According to DFT-HSE06, ZnAlSbTe [R3m] (temperature: 300) has a lattice thermal conductivity along c at 300 K by the Boltzmann equation in HSE06 of 14.34 W/(m K) and a rise in the lattice thermal conductivity in HSE06 at 300 K with one isotope of each element of 3.9 %.